Task: estimate the PBE result for 2H-germanium (remark: doubtful).
Answer: modulus of rigidity (Hill average) 42.55 GPa, VRH-averaged elastic modulus E 103.2 GPa, Poisson's ratio νH in the Hill approximation 0.213, Vickers hardness HV from an empirical formula 6.425 GPa, polycrystalline P-wave velocity 4.812 km/s and transverse wave speed cT in a polycrystalline solid 2.907 km/s
When Ge (Fd-3m) is measured, the shear modulus is 54.5 GPa (isotropic aggregate from single-crystal data), the Young's modulus is 128 GPa, the Poisson's ratio is 0.28, the microindentation hardness is 800 kgf/mm² (single crystal), the longitudinal speed of sound is 5400 m/s and the transverse speed of sound is 3.1 km/s (293 K).

Q: What does LDA give for Ag2Li4BiSb (P4/nmm, tetragonal) (under uniaxial strain of +0.5% in the [100] direction)?
A: The average DOS within approximately ±0.4 eV of the Fermi level is 0.172 states/eV per atom, the strain energy per atom is 0.042 meV atom⁻¹ and the applied uniaxial stress (σ > 0 for tension) is 0.388 GPa.

Task: estimate the AM05 result for W2MoN3 (P3m1, trigonal).
Answer: average DOS within approximately ±0.4 eV of the Fermi level 0.659 states/eV per atom

Task: estimate the SevenNet-l3i5 (machine-learned potential) result for VHfCN (P4/mmm, tetragonal) (remark: without LO-TO splitting).
Answer: highest-frequency Γ mode without LO–TO splitting 614 1/cm

Q: What does LDA give for ordered Na0.25Rb0.75H (Pmmm, orthorhombic)?
A: The calculated direct gap Eg,dir is 1.919 eV.

Task: estimate the PET-OMat-S (machine-learned potential) result for MgCoF4 (Cmmm, orthorhombic).
Answer: compression modulus 96 GPa

Task: estimate the PBEsol result for CaCdAl (P-62m).
Answer: theoretical density 4.282 g cm⁻³, mean nearest-neighbour distance 2.927 Å, unit cell dimension a 7.328 Å, lattice parameter c 4.490 Å and mean distance d_avg of the 9 nearest atoms from the Al site 3.005 Å

Task: estimate the PBE result for a 2D slab of Cd2SnGeS4.
Answer: average DOS within approximately ±0.2 eV of the Fermi level 0.169 states/eV per atom